Computed values

3C-SiC:NV⁻ (Sn+Sn cap, C side, strain (+2, +1, −2)%)
functional: PBE (216 sites)
zero-field splitting D: 596.0 MHz
rhombic fine-structure parameter E: 269 MHz
¹³C Fermi contact term at C1: 48.9 MHz